Computed values

Crystal; Symmetry; Case; Theory; Result
Zr2MnCu; P4/mmm; -; PBEsol+DMFT; "largest lasting moment of a d shell in the paramagnet 0.275 μB; largest instantaneous moment of a d shell 1.853 μB"
Ta2Nb5; R-3m; (0001) surface, 13.3 Å film; PBEsol+DMFT; "largest lasting moment of a d shell in the paramagnet 0.176 μB; largest instantaneous moment of a d shell 1.763 μB; mass enhancement of the quasiparticles 1.081"